Computed values

Si2CN4 [Aea2], interstitial copper atom by DD-RSH-CAM (remark: a lower state may be missing; less sure for a partly filled d or f shell; a charge may not be stable; this method missed its lab check) => transition level above valence band (+1/0) 5.21 eV, transition level below conduction band (+1/0) 2.24 eV, transition level above valence band (0/-1) 5.26 eV, transition level below conduction band (0/-1) 2.20 eV
stibnite Sb2S3 [Pnma], Ca on Sb's site, on the 4c site with 6 S neighbours at a mean 2.84 Å by DFT-HSE06 (remark: a lower state may be missing; not checked against measurements) => transition level above valence band (+1/-1) 0.54 eV, transition level below conduction band (+1/-1) 1.30 eV